Simulation summary

rev-vdW-DF2 run on CHCHC adsorbed on Al-terminated D023-ZrAl3(110) finished: total net Bader charge summed over the adsorbate atoms = -2.88 e, adsorption-induced work function shift Δφ for a surface area of 1.47 nm² per adsorbate = -0.21 eV, highest harmonic wavenumber of the adsorbate = 3000 cm-1
r²SCAN run on Nb4N3 (I4/mmm), Sn interstitial migration (remark: not checked against measurements) finished: activation energy for migration within the (001) plane = 2.91 eV, Em (3D), upper bound = 3.84 eV, transition-state solution energy of Sn, highest saddle, vs. elemental bulk Sn = 10.48 eV